Calculated properties

formula  functional  energy relative to the β-tin structure [meV/atom]
α-Sn  DFT-PBEsol  24.64